First-principles data

At the HSE06 level, a (010)-oriented surface of monoclinic HfNb₃C₂N₂ (Cm) (7.7 Å thick) (remark: doubtful: it includes the strain energy of another functional's geometry) shows a surface energy of 3.07 J/m2.
At the r2SCAN level, the (110) surface of Cd2OSe (I-42d) (3.9 Å film) shows a surface energy of 0.41 J/m2.
At the r2SCAN level, a (112̄0)-oriented surface of rhombohedral Al₅P₂AsSb₂ (R3m) (8.2 Å thick) shows a surface energy of 0.67 J/m2.
According to optPBE-vdW, a (101)-oriented surface of tetragonal HfTi₂Ge₂ (P4/mbm) (12.2 Å thick) (remark: doubtful: it includes the strain energy of another functional's geometry) has a surface energy of 2.08 J/m2.
According to r2SCAN, a (101)-oriented surface of tetragonal FeIr₃Ga₂ (P4/mmm) (5.7 Å thick) (remark: doubtful: it includes the strain energy of another functional's geometry) has a surface energy of 2.28 J/m2.
At the TM level, a (001)-oriented surface of monoclinic YS₂ (P2₁/c) (11.6 Å thick) (remark: doubtful: it includes the strain energy of another functional's geometry) shows a surface energy of 0.94 J/m2.
At the r2SCAN level, a (010)-oriented surface of monoclinic In₄GaPSb₄ (Cm) (4.5 Å thick) shows a surface energy of 0.40 J/m2.
According to HSE06, a (100)-oriented surface of monoclinic LaPtGe₃ (P2/m) (17.0 Å thick) (remark: doubtful: it includes the strain energy of another functional's geometry) has a surface energy of 1.08 J/m2.
At the EAM (force field) level, a (0001)-oriented surface of trigonal TiMo₂ (P3̄m1) (8.3 Å thick) shows a surface energy of 2.40 J/m2.
At the MACE-MPA-0 (machine-learned potential) level, a (110)-oriented surface of monoclinic Pt₂Ni₈Ga (C2/m) (3.5 Å thick) shows a surface energy of 2.10 J/m2.
At the BEEF-vdW level, a (110)-oriented surface of cubic Ca₂PtPd (Fm3̄m) (4.9 Å thick) (remark: doubtful: it includes the strain energy of another functional's geometry) shows a surface energy of 0.73 J/m2.
At the r2SCAN+SOC level, a (110)-oriented surface of tetragonal MgTiAu₄ (P4/mmm) (9.6 Å thick) (remark: doubtful: it includes the strain energy of another functional's geometry) shows a surface energy of 1.12 J/m2.
According to r2SCAN, a (110)-oriented surface of tetragonal MnPd₄Al₅ (P4/mmm) (4.3 Å thick) has a surface energy of 1.35 J/m2.
According to r2SCAN+rVV10, a (112̄0)-oriented surface of trigonal NiCu₅ (P3̄m1) (3.8 Å thick) (remark: doubtful: it includes the strain energy of another functional's geometry) has a surface energy of 2.23 J/m2.
According to HISS, a (010)-oriented surface of monoclinic Ni₂GaS₃ (Cc) (5.4 Å thick) (remark: doubtful: it includes the strain energy of another functional's geometry) has a surface energy of 0.65 J/m2.
Measurements on Al (Fm-3m) find a mean surface energy of 1.14 J/m² (in ultra high vacuum or helium). According to PBEsol, a (001)-oriented surface of Al (6.0 Å thick) has a surface energy of 1.14 J/m2.
At the HISS level, the (11-20) surface of Sc4GaAlN2 (P-6m2) (8.0 Å film) (remark: doubtful: it includes the strain energy of another functional's geometry) shows a surface energy of 1.62 J/m2.
According to r2SCAN+SOC, the (001) surface of Ti3MoPt (Cmcm) (4.4 Å film) (remark: doubtful: it includes the strain energy of another functional's geometry) has a surface energy of 2.20 J/m2.
According to HSE06, a (110)-oriented surface of tetragonal PtAgCu₂ (P4/mmm) (3.9 Å thick) (remark: doubtful: it includes the strain energy of another functional's geometry) has a surface energy of 1.46 J/m2.
According to MACE-MPA-0 (machine-learned potential), a (112̄0)-oriented surface of rhombohedral Pt₂PdSi₄ (R3̄m) (9.6 Å thick) has a surface energy of 1.20 J/m2.
According to GAM, a (100)-oriented surface of tetragonal HfCoGe₂ (P4/nmm) (11.3 Å thick) (remark: doubtful: it includes the strain energy of another functional's geometry) has a surface energy of 1.78 J/m2.
According to PBEsol, the (110) surface of Zr4NO (I41md) (5.4 Å film) has a surface energy of 2.42 J/m2.
According to PET-MAD-S 1.6 (machine-learned potential), a (110)-oriented surface of tetragonal Pd₂CuAl₃ (P4/mmm) (8.6 Å thick) has a surface energy of 1.18 J/m2.
According to MS0, the (100) surface of CaPdAuGa2 (P4/nmm) (8.4 Å film) (remark: doubtful: it includes the strain energy of another functional's geometry) has a surface energy of 1.11 J/m2.
At the HSEsol level, a (100)-oriented surface of imiterite Ag₂HgS₂ (11.6 Å thick) (remark: doubtful: it includes the strain energy of another functional's geometry) shows a surface energy of 0.40 J/m2.
At the EAM (force field) level, the (110) surface of TiNiCuAl (F-43m) (6.2 Å film) shows a surface energy of 1.40 J/m2.
At the PET-OMat-S (machine-learned potential) level, a (112̄0)-oriented surface of trigonal KNaTeBr₆ (P312) (7.3 Å thick) shows a surface energy of 0.13 J/m2.
According to r2SCAN, a (100)-oriented surface of orthorhombic ordered InP₀.₂₅As₀.₇₅ (Pmn2₁) (4.3 Å thick) has a surface energy of 0.51 J/m2.
According to mBEEF, a (001)-oriented surface of orthorhombic Sr₃SeTe₂ (Immm) (6.9 Å thick) (remark: doubtful: it includes the strain energy of another functional's geometry) has a surface energy of 0.61 J/m2.
At the HSEsol level, a (100)-oriented surface of tetragonal MnAuAg (I4mm) (6.6 Å thick) (remark: doubtful: it includes the strain energy of another functional's geometry) shows a surface energy of 1.36 J/m2.
At the N12 level, the (001) surface of SrLa5In6 (Immm) (8.3 Å film) (remark: doubtful: it includes the strain energy of another functional's geometry) shows a surface energy of 0.88 J/m2.
At the rev-vdW-DF2 level, a (001)-oriented surface of orthorhombic TaNbGe (Pnma) (16.9 Å thick) (remark: doubtful: it includes the strain energy of another functional's geometry) shows a surface energy of 2.39 J/m2.